- Sc2MnCuGe4 (Amm2): SevenNet-l3i5 (machine-learned potential) frequency of the lowest Γ-point optical mode (negative values denote imaginary frequencies) 39.46 1/cm
- Ag4Cu5 (I4/mmm): EAM (force field) (remark: doubtful: it relaxed to a cell whose proportions differ from the given one's by over 8%) frequency of the lowest Γ-point optical mode (negative values denote imaginary frequencies) 50.30 1/cm
- C20H13Br2N (P-1): PET-OMat-S+D3(BJ) (machine-learned potential) frequency of the lowest Γ-point optical mode (negative values denote imaginary frequencies) 24.76 1/cm
- Lu2FeGaC (P4/mmm): PBEsol frequency of the lowest Γ-point optical mode (negative values denote imaginary frequencies) 45.80 1/cm
- La6CoSn2 (P-62m): PBEsol frequency of the lowest Γ-point optical mode (negative values denote imaginary frequencies) 38.05 1/cm
- AlNbRu4Co2 (Pmm2): SevenNet-0 (machine-learned potential) (remark: doubtful: it relaxed to a cell whose proportions differ from the given one's by over 8%) frequency of the lowest Γ-point optical mode (negative values denote imaginary frequencies) 82.91 1/cm
- SrGeBr6 (Fm-3m): PBEsol frequency of the lowest Γ-point optical mode (negative values denote imaginary frequencies) -42.41 1/cm
- Cd3BeSeTe3 (P3m1): PBEsol frequency of the lowest Γ-point optical mode (negative values denote imaginary frequencies) 21.44 1/cm
- MoCoGaC (P6_3mc): PET-OMat-S (machine-learned potential) frequency of the lowest Γ-point optical mode (negative values denote imaginary frequencies) 70.73 1/cm
- InAl2N2As (P3m1): PET-OMAD-S (machine-learned potential) frequency of the lowest Γ-point optical mode (negative values denote imaginary frequencies) 86.03 1/cm
- Ti4AuC2As (P-6m2): PET-OMat-S (machine-learned potential) frequency of the lowest Γ-point optical mode (negative values denote imaginary frequencies) 72.00 1/cm
- NbIrCo (P6_3/mmc): HSE06 frequency of the lowest Γ-point optical mode (negative values denote imaginary frequencies) 123.2 1/cm
- BaCo2Ge (P63/mmc): SevenNet-l3i5 (machine-learned potential) frequency of the lowest Γ-point optical mode (negative values denote imaginary frequencies) -26.52 1/cm
- PdAuIn2 (P-3m1): MACE-MPA-0 (machine-learned potential) frequency of the lowest Γ-point optical mode (negative values denote imaginary frequencies) 75.84 1/cm
- CO2-III (Cmce), +2.25% biaxial strain in the (010) plane, other dimensions held: rVV10 frequency of the lowest Γ-point optical mode (negative values denote imaginary frequencies) 47.76 1/cm
- C18H10F2N2O4 (P-1), 3 GPa: r2SCAN+D3(BJ) frequency of the lowest Γ-point optical mode (negative values denote imaginary frequencies) 74.44 1/cm
- C4H9Cl2F3O3PTeSb (P21/c): rVV10 frequency of the lowest Γ-point optical mode (negative values denote imaginary frequencies) 26.46 1/cm
- LiNbRhTl (F-43m): PBEsol frequency of the lowest Γ-point optical mode (negative values denote imaginary frequencies) 153.8 1/cm, birefringence (n_e − n_o) 0.000
- ordered CuAl0.5In0.5O2 (R-3m): PBEsol frequency of the lowest Γ-point optical mode (negative values denote imaginary frequencies) 28.24 1/cm
- SnCdSSe (Pmmn): PBEsol frequency of the lowest Γ-point optical mode (negative values denote imaginary frequencies) 18.72 1/cm
- ordered Cs0.5K0.5ZnSb (P-3m1): PET-OMat-S (machine-learned potential) frequency of the lowest Γ-point optical mode (negative values denote imaginary frequencies) 34.02 1/cm
- ordered Cd0.5Zn0.5Se0.875Te0.125 (P3m1): MACE-MPA-0+D3(BJ) (machine-learned potential) frequency of the lowest Γ-point optical mode (negative values denote imaginary frequencies) 14.30 1/cm
- CaGe2S3 (I4/mmm): PET-OMAD-S (machine-learned potential) frequency of the lowest Γ-point optical mode (negative values denote imaginary frequencies) -115.8 1/cm
- Ca2NiCd3Ga4 (P-4m2): PBEsol frequency of the lowest Γ-point optical mode (negative values denote imaginary frequencies) 42.32 1/cm